Task: estimate the r²SCAN result for a substitutional K impurity at the Hf site (K_Hf) in baddeleyite-type HfO2 (remark: this charge state isn't settled).
Answer: QTAIM charge of the K atom with the defect in the +1 charge state 0.82 e, QTAIM charge of the K atom with the defect in the -1 charge state 0.79 e and QTAIM charge of the K atom with the defect in the -3 charge state 0.78 e

Q: What does r²SCAN give for a substitutional K dopant (K_Si) in Si (remark: may be far off, from a poor partition)?
A: The QTAIM charge of the K atom with the defect in the 0 charge state is 0.67 e and the QTAIM charge of the K atom with the defect in the -1 charge state is 0.65 e.

Task: estimate the r2SCAN+rVV10 result for an interstitial K atom (K_i) in InP.
Answer: QTAIM charge of the K atom with the defect in the +1 charge state 0.64 e

Q: What does r²SCAN give for a substitutional K impurity at the Bi site (K_Bi) in Aurivillius-phase SrBi2Ta2O9 [No. 36] (remark: this charge state isn't settled)?
A: The QTAIM charge of the K atom with the defect in the +3 charge state is 0.86 e, the QTAIM charge of the K atom with the defect in the +2 charge state is 0.86 e, the QTAIM charge of the K atom with the defect in the +1 charge state is 0.86 e and the QTAIM charge of the K atom with the defect in the -2 charge state is 0.85 e.

Task: estimate the r²SCAN result for an interstitial K atom (K_i) in β-SiC.
Answer: QTAIM charge of the K atom with the defect in the +1 charge state 0.55 e and QTAIM charge of the K atom with the defect in the 0 charge state 0.54 e